DFT results

reactant complex of the gas-phase abstraction Pt(acac)2 + Cl → Pt(CH3C(O)CHC(CH2)O)(acac) + HCl, doublet; acac: acetylacetonate by ωB97X-D3(BJ) → C-H distance (bond that the reaction breaks) 1.10 Å, C-H Mayer bond order (bond that the reaction breaks) 0.95, Cl-H distance (bond that the reaction forms) 4.52 Å, Cl-H Mayer bond order (bond that the reaction forms) 0.00
abstraction reaction Cu(dmap)2 + OH -> Cu(CH3N(CH2)CH2CH(CH3)O)(dmap) + H2O (gas phase), dmap: 1-dimethylamino-2-propoxide by ωB97X-D3(BJ) → C-H distance (reacting bond in the first reactant) 1.10 Å, C-H Mayer bond order (reacting bond in the first reactant) 0.96, Hirshfeld charge on the Cu in the first reactant 0.57 e, Hirshfeld charge on the C at the reaction site in the first reactant -0.07 e
transition state of the gas-phase abstraction Ir(Me-amd)(CO)2 + NH2 → Ir(CH3NC(CH2)NCH3)(CO)2 + NH3, doublet path; Me-amd: N,N'-dimethylacetamidinate by ωB97X-D3(BJ) → C-H distance (breaking bond) 1.30 Å, C-H Mayer bond order (breaking bond) 0.57, N-H distance (forming bond) 1.30 Å, N-H Mayer bond order (forming bond) 0.49
reactant complex of the gas-phase abstraction Rh(EtCp)(cod) + CH3 → Rh(cyclo[C(CHCH3)CHCHCHCH])(cod) + CH4, doublet; cod: 1,5-cyclooctadiene by ωB97X-D3(BJ) → C-H distance (bond that the reaction breaks) 1.10 Å, C-H Mayer bond order (bond that the reaction breaks) 0.93, C-H distance (bond that the reaction forms) 2.98 Å, C-H Mayer bond order (bond that the reaction forms) 0.00
reactant adduct Hf(N(CH3)2)4···OH of the gas-phase abstraction leading to Hf(CH3NCH2)(N(CH3)2)3 + H2O, doublet by ωB97X-D3(BJ) → C-H distance (bond that the reaction breaks) 1.10 Å, C-H Mayer bond order (bond that the reaction breaks) 0.94, O-H distance (bond that the reaction forms) 2.43 Å, O-H Mayer bond order (bond that the reaction forms) 0.00
transition state of the gas-phase abstraction reaction between Ta(CH3)3Cl2 and CF3 to give Ta(CH2)(CH3)2Cl2 and CHF3, doublet path by ωB97X-D3(BJ) → C-H distance (breaking bond) 1.29 Å, C-H Mayer bond order (breaking bond) 0.60, C-H distance (forming bond) 1.41 Å, C-H Mayer bond order (forming bond) 0.43
the transition state of the gas-phase abstraction Cu(Me-amd) + Cl → Cu(CH3NC(CH2)NCH3) + HCl, doublet path; Me-amd: N,N'-dimethylacetamidinate by ωB97X-D3(BJ) → C-H distance (breaking bond) 1.34 Å, C-H Mayer bond order (breaking bond) 0.47, Cl-H distance (forming bond) 1.49 Å, Cl-H Mayer bond order (forming bond) 0.57
transition state of the gas-phase oxidative addition Ir(hfac)(CO)2 + CH4 → IrH(hfac)(CH3)(CO)2, singlet path; hfac: hexafluoroacetylacetonate by ωB97X-D3(BJ) → C-H distance (breaking bond) 1.43 Å, C-H Mayer bond order (breaking bond) 0.45, Ir-C distance (forming bond) 2.21 Å, Ir-C Mayer bond order (forming bond) 0.56, Ir-H distance (forming bond) 1.63 Å, Ir-H Mayer bond order (forming bond) 0.58
transition state of the gas-phase abstraction reaction between Nb(CH3O)5 and OH to give Nb(CH3O)4(HCHO) and H2O, doublet path by ωB97X-D3(BJ) → C-H distance (breaking bond) 1.22 Å, C-H Mayer bond order (breaking bond) 0.68, O-H distance (forming bond) 1.56 Å, O-H Mayer bond order (forming bond) 0.20
reactant complex of the gas-phase abstraction Al(CH3CH(CH3)O)(CH3)2 + CF3 → Al(CH3CH(CH2)O)(CH3)2 + CHF3, doublet by ωB97X-D3(BJ) → C-H distance (bond that the reaction breaks) 1.10 Å, C-H Mayer bond order (bond that the reaction breaks) 0.97, C-H distance (bond that the reaction forms) 3.36 Å, C-H Mayer bond order (bond that the reaction forms) 0.00
gas-phase abstraction Rh(MeCp)(chd) + OH → Rh(cyclo[C(CH2)CHCHCHCH])(chd) + H2O, chd: 1,3-cyclohexadiene by ωB97X-D3(BJ) → C-H distance (reacting bond in the first reactant) 1.10 Å, C-H Mayer bond order (reacting bond in the first reactant) 0.96, Hirshfeld charge on the Rh in the first reactant 0.33 e, Hirshfeld charge on the C at the reaction site in the first reactant -0.11 e
Rh (space group Fm-3m), C-H pair (interstitial C and interstitial H), 108-site supercell by r2SCAN meta-GGA → C-H distance (in the most stable configuration found) 4.67 Å